compound & space group & case & theory & remark & result \\
\hline
t-HfO2 & - & point defect Pd_i & r2SCAN & this charge state isn't settled & minimum Pd–O interatomic distance in charge state +4 1.97 Å; minimum Pd–O interatomic distance in charge state +2 1.97 Å; minimum Pd–O interatomic distance in charge state +1 2.12 Å; minimum Pd–O interatomic distance in charge state 0 2.13 Å; minimum Pd–O interatomic distance in charge state -1 2.17 Å \\
Cu2O & Pn-3m & point defect Pd_Cu & r2SCAN & - & minimum Pd–O interatomic distance in charge state +1 2.02 Å; off-centre displacement of the Pd atom at charge +1 0.00 Å; minimum Pd–O interatomic distance in charge state 0 2.05 Å; off-centre displacement of the Pd atom at charge 0 0.00 Å; minimum Pd–O interatomic distance in charge state -1 2.07 Å; off-centre displacement of the Pd atom at charge -1 0.01 Å \\
corundum-type Ga2O3 & - & point defect Pd_Ga & DD-RSH-CAM & this charge state isn't settled & minimum Pd–O interatomic distance in charge state 0 2.00 Å; off-centre displacement of the Pd atom at charge 0 0.10 Å; minimum Pd–O interatomic distance in charge state -1 2.12 Å; off-centre displacement of the Pd atom at charge -1 0.01 Å \\
rutile TiO2 & P42/mnm & Pd on Ti's site & HSE06 & - & minimum Pd–O interatomic distance in charge state -4 2.10 Å; off-centre displacement of the Pd atom at charge -4 0.01 Å \\
monoclinic ZrO2 & P21/c & point defect Pd_i & r2SCAN & - & minimum Pd–O interatomic distance in charge state +4 1.97 Å; minimum Pd–O interatomic distance in charge state +3 1.98 Å; minimum Pd–O interatomic distance in charge state 0 2.06 Å \\
α-NbO2 & I41/a & point defect Pd_i & r2SCAN & this charge state isn't settled & minimum Pd–O interatomic distance in charge state +4 1.97 Å; minimum Pd–O interatomic distance in charge state 0 2.00 Å \\
sinoite (Si2ON2) & - & point defect Pd_Si & DD-RSH-CAM & - & minimum Pd–O interatomic distance in charge state -1 1.92 Å; off-centre displacement of the Pd atom at charge -1 0.43 Å; minimum Pd–O interatomic distance in charge state -2 2.01 Å; off-centre displacement of the Pd atom at charge -2 0.41 Å; minimum Pd–O interatomic distance in charge state -3 2.03 Å; off-centre displacement of the Pd atom at charge -3 0.70 Å \\
C-type Y2O3 & - & point defect Pd_Y, on the 8a site with 6 O neighbours at a mean 2.28 Å & HSE06 & this charge state isn't settled & minimum Pd–O interatomic distance in charge state +2 1.98 Å; off-centre displacement of the Pd atom at charge +2 0.05 Å \\